Computed values

With DD-PBE0, we obtain for the N dopant at the O site of amorphous In-Ga-O with cation ratio In:Ga = 1:1 (at an O site with original bond lengths of 1.84 and 1.86 Å (Ga–O) and 2.08 Å (In–O)) (remark: a learned potential made the glass; not checked against measurements, and a related check on crystals missed; a single hole may be bound too weakly; one site in one model) a correlation energy U of 0.03 eV.
Calculations on the second intermediate in the aqueous cleavage of the Hf-N bond of Hf(NH2)3-NHHf(NH2)3 (a cluster model of a nitrogen-rich nitride of Hf) by H2O2 (keeping its O-O bond) (3 further explicit waters, etchant at 1 mol/L, a path on which the metal first binds the new group; at this point: with the bond whole and a new group other than water on the metal) with B3LYP-D4/C-PCM yield a Hf-N bond distance (bond to the leaving group) of 2.319 Å.
Calculations on the decomposition of surface-bound CH3NH2 to surface-bound CH3 and NH2 on silicon-terminated tetragonal MoSi2(112) with r2SCAN+rVV10//rev-vdW-DF2 (remark: the same calculation in rev-vdW-DF2 missed its lab check) yield an E_a from the adsorbed reactant of 1.82 eV and a transition-state energy referenced to the vapor-phase reactant of 0.42 eV.
With ωB97M-V without VV10//ωB97X-D3(BJ), we obtain for gaseous AlCpCl (name: chloro(cyclopentadienyl)aluminium) a net dipole moment of 3.12 D.
With ωB97M-V/C-PCM//B3LYP-D4, we obtain for the formation of Sn(OH)4 and Zn(OH)2(H2O)2 from H2O and Zn(OH)(OSn(OH)3)(H2O)2 in aqueous solution (un-ionized molecules at 1 M in pure water, without explicit solvation) (remark: checked against only a few measurements) a G(products) − G(reactants) at 25 °C of 9.4 kJ mol⁻¹.
With PBE0-D3(BJ)//ωB97X-D3(BJ), we obtain for the gas-phase ion-pair formation e⁻ + iPrCp → C5H4⁻ (SMILES [C]1C=CC=C1) + iPr⁺ + e⁻ (parent molecule: isopropylcyclopentadienyl radical) (remark: not checked against measurements) a 0 K thermochemical threshold energy of 9.91 eV.
Calculations on tungsten replacing hafnium in monoclinic hafnium oxide (P2_1/c, monoclinic) (charge 0, spin 1, about C1 symmetry, nucleus: Hf with 7 O at 2.04 to 2.25 Å, 3.41 Å from the atom with the most spin, mean of 2 alike) with PBEsol on HSE06 geometries (remark: hardly checked against measurements for such a metal; the isotropic part lacks core polarization) yield an isotropic component of the ¹⁷⁷Hf hyperfine tensor of 10.1 MHz and a ¹⁷⁷Hf dipolar HFC A_dip (A∥ = A_iso + 2A_dip) of 0.32 MHz.
Calculations on C at the Rh/TaN coincidence phase boundary, (111) plane of Rh against the Ta-terminated (0001) plane of WC-type TaN (1 solute per 1.00 nm², 16:13 surface unit cell match, twist angle 13.9°, TaN strain 1.5% and 1.5%) with DFT (r2SCAN) (remark: this method missed its lab check; an idealized interface, with no sites tried inside the TaN; the host has moments that may be an artifact; the conductor would break within itself first) yield a Rice-Wang change in cleavage work per impurity atom (negative when embrittling), impurity left on the TaN side of the cleaved interface of -0.92 eV and a ΔW_sep/A, solute on the TaN fracture surface of -0.15 J/m2.
With DFT-PBEsol, we obtain for LaScO3 crystallizing in the ilmenite structure type (relaxed to zero stress) (remark: not checked against measurements; the ilmenite-type cell's phonons weren't tested) an E − E_perovskite of 664.4 meV per formula unit.
With rev-vdW-DF2, we obtain for solid Zn(C14H28N3OS)2 (C14H28N3OS has SMILES CC(C)N(C(=O)N=C([S-])N(C(C)C)C(C)C)C(C)C) (crystal of discrete molecules, P21, 2 f.u. per primitive cell) a mean bond length ⟨d(Zn–O)⟩ of 1.994 Å, a mean bond length ⟨d(Zn–S)⟩ of 2.269 Å, a shortest intermolecular d(C···H) of 2.54 Å, an intermolecular d_min(H···H) of 2.19 Å, a shortest intermolecular d(S···H) of 2.92 Å and a shortest intermolecular d(Zn···C) of 4.13 Å.
Calculations on wurtzite AlN with 16.7% In on the cation sublattice, the In atoms filling neighboring basal planes in turn (monodomain state, Al40In8N48 cell at its equilibrium lattice parameters) with DFT (r2SCAN) (remark: the same calculation in r2SCAN+rVV10 missed its lab check) yield a piezoelectric strain constant d33 of 4.6 pm/V, a piezoelectric strain constant d31 of -2.1 pm/V, a piezoelectric strain constant d15 of -3.7 pm/V and a d33,f (clamped film, along c) of 3.40 pm/V.
Calculations on gaseous Ir(NMe2)⁻ (doublet, anion of: (dimethylamido)iridium) with ωB97X-D3(BJ) yield a Hirshfeld charge of the iridium atom of -0.57 e, a Hirshfeld (stockholder) charge on the dimethylamido moiety of -0.43 e, a Hirshfeld ρ_s(Ir) of 0.96 and a spin population (Hirshfeld) on N(CH3)2 of 0.03.
With r2SCAN-D4//ωB97X-D3(BJ), we obtain for dissociative electron attachment to gas-phase GeCl2(OH)2 forming OH⁻ and GeCl2(OH) (remark: not checked against measurements) a 0 K thermochemical threshold energy of 2.44 eV.
Calculations on an isolated pair of neutral P and I atoms (lowest electronic state found, head-on collision, by centre-of-mass energy) with scalar-relativistic Hartree-Fock (remark: not checked against measurements) yield a distance of closest approach at 1 eV of 1.988 Å, a distance of closest approach at 3 eV of 1.871 Å, a distance of closest approach at 10 eV of 1.667 Å, a distance of closest approach at 30 eV of 1.424 Å, a distance of closest approach at 100 eV of 1.107 Å and a distance of closest approach at 300 eV of 0.824 Å.
Calculations on an I atom (bonded to Sn; one of 4 alike) of gaseous tin tetraiodide (SnI4) (single molecule in vacuum) with RPBE ΔSCF on r2SCAN+rVV10 geometries yield an I 3d5/2 CEBE (vs. vacuum, calibrated to one measured line) of 626.27 eV and an I 3d5/2 core-level shift (CLS) from the line of I bound to H in gas-phase HI of -1.29 eV.
Calculations on gaseous C6H5Cl (name: chlorobenzene) with r2SCAN-D4//ωB97X-D3(BJ) yield an IP_ad of 8.76 eV.